When the reaction Ir(C2H4)2(acac)* → Ir(C2H4)(acac)* + C2H4* on Ir(211) precovered with 2.2 Si per nm² (1.82 nm² cell, acac: acetylacetonate) is calculated with RPBE//rev-vdW-DF2 (remark: only an estimate, as no saddle converged), the TS energy vs. gas-phase reactant is -0.19 eV. We ran LC-ωPBE-D3(BJ)/SMD//B3LYP-D4 with no outer waters on the aqueous equilibrium [Hf(OH)4(H2O)2] + C9H7NO ⇌ [Hf(C9H6NO)(OH)3(H2O)] + 2 H2O (ligand, in any protonation state: 8-hydroxyquinolinate) (remark: not checked against measurements, and ωB97M-V/SMD's mean absolute error on binding constants is 9.3 log units) and found that its log K value for the reaction at 25 °C is 8.3. When a phosphorus substitutional on silicon paired with a titanium substitutional on hafnium in hafnon (HfSiO4) (charge -3, spin 1, about C1 symmetry, nucleus: O with 1 P at 1.56 Å and 1 Hf at 2.05 Å, 2.83 Å from the atom with the most spin) is calculated with DFT-HSE06, the atomic p spin population ρ_p (PAW sphere) is 0.016 electrons. We ran ωB97X-D3(BJ) on the product complex of the gas-phase protolysis RhF6 + HN(CH3)2 → Rh(N(CH3)2)F5 + HF (quartet) and found that its entropy relative to the separated reactants at 298 K and 1 bar is -120.0 J/(mol K), its total Hirshfeld charge of the reactant 1 fragment is -0.50 e and its net spin population on the first reactant fragment is 2.04.